Computed values

Calculations on monoclinic Ag$_{8}$Zn$_{3}$Ga$_{2}$ (C2/m) with DFT-r2SCAN yield an interband ε$_{2}$ at 3 eV of 8.0 and an interband ε$_{2}$ at 5 eV of 3.8.
With DFT-r2SCAN, we obtain for Ti5Sn2N3 (R-3m) a reflectivity at 450 nm of 49 %, a reflectivity at 550 nm of 57 %, a reflectivity at 633 nm of 56 % and a reflectivity at 650 nm of 56 %.
Calculations on YMgInGa (Pmmm) with DFT-r2SCAN yield a reflectivity at 450 nm of 66 %, a reflectivity at 550 nm of 68 %, a reflectivity at 633 nm of 67 % and a reflectivity at 650 nm of 67 %.
With DFT-r2SCAN, we obtain for monoclinic Y$_{3}$Zn$_{7}$Ga$_{4}$ (C2/m) a density of states at the Fermi level of 0.25 per eV per atom.
Calculations on triclinic CuMn$_{5}$(PO$_{4}$)$_{6}$ (P1) with r2SCAN+U yield a local magnetic moment on Cu of 0.80 μ_B.
Calculations on tetragonal La$_{2}$Rh$_{3}$IrGe$_{4}$ (P-4m2) with DFT-r2SCAN yield an interband ε$_{2}$ at 3 eV of 11 and an interband ε$_{2}$ at 5 eV of 8.7.
With r2SCAN+SOC, we obtain for monoclinic RbHB$_{2}$P$_{2}$O$_{9}$ (P2$_{1}$/c) a SOC-induced valence-band spin splitting of 0.00 meV, a VB spin-splitting coefficient α of 0.00 eV Å, a spin-orbit-induced spin splitting in the conduction band of 0.00 meV and a k-linear conduction-band spin-splitting coefficient of 0.00 eV Å.
Calculations on trigonal Nb$_{3}$V$_{8}$In (P3m1) with DFT-r2SCAN yield a real dielectric function ε$_{1}$(633 nm) of -0.53 and an imaginary part of the dielectric constant at a wavelength of 633 nm of 29.
With DFT-r2SCAN, we obtain for TbN (Fm-3m) an occupation n_5d per Tb atom of 1.5, a centroid of the occupied Tb 5d PDOS (E$_{VBM}$ = 0) of -2.00 eV, an occupation n_2p per N atom of 4.1 and a centroid of the occupied N 2p PDOS (E$_{VBM}$ = 0) of -1.80 eV.
Calculations on monoclinic HfZr$_{2}$Ni$_{3}$PdAs$_{4}$ (Pm) with DFT-r2SCAN yield a mean Bader charge on hafnium atoms of 1.74 e, a mean Bader charge on zirconium atoms of 1.60 e, a mean Bader charge on nickel atoms of -0.22 e, a mean Bader charge on palladium atoms of -0.44 e and a mean Bader charge on arsenic atoms of -0.96 e.
Calculations on triclinic C$_{16}$H$_{18}$Cu$_{3}$N$_{2}$O$_{18}$P$_{4}$ (P-1) with r2SCAN+rVV10 yield a mean Bader charge on nitrogen atoms of -1.36 e, a mean Bader charge on hydrogen atoms of 0.28 e, a mean Bader charge on copper atoms of 1.27 e, a mean Bader charge on carbon atoms of 0.27 e, a mean Bader charge on phosphorus atoms of 3.62 e and a mean Bader charge on oxygen atoms of -1.39 e.
Calculations on V3Cr2Au (P4/mmm) with DFT-r2SCAN yield an average atomic basin volume of vanadium from Bader analysis of 11.5 Å³, an average atomic basin volume of chromium from Bader analysis of 14.0 Å³ and an average atomic basin volume of gold from Bader analysis of 21.0 Å³.
Calculations on RaEuZr2O6 (P4/mmm) with r2SCAN shifted to the HSE06 gap yield a refractive index for 589 nm light polarised normal to the c axis of 2.15 and a refractive index n$_{c}$ at 589 nm of 2.13.
With DFT-r2SCAN, we obtain for monoclinic Eu$_{3}$(SeO$_{3}$)$_{2}$Cl$_{2}$ (C2) a net magnetization of 1.03 T.
Calculations on orthorhombic ZrZn$_{4}$ (Imma) with DFT-r2SCAN yield a reflectivity at 450 nm of 45 %, a reflectivity at 550 nm of 55 %, a reflectivity at 633 nm of 56 % and a reflectivity at 650 nm of 56 %.
With DFT-r2SCAN, we obtain for K2In2SnO6 (C2/m) an In NQCC (absolute value) of 143 MHz, a highest nuclear quadrupole resonance frequency of indium of 23.9 MHz, a main component V$_{zz}$ of the EFG tensor at Sn of 6.51 ×10²¹ V/m² and an electric field gradient asymmetry η at the tin nucleus of 0.17.